Computed values

With r2SCAN+rVV10, we obtain for NaBa₃SrTa₃O₁₂ in R-3m, No. 166 a theoretical E_gap of 3.49 eV.
Calculations on the (100) surface of Rb3O4F in I4/mmm (10.1 Å film) with HSE12s yield a theoretical E_gap of 0.00 eV.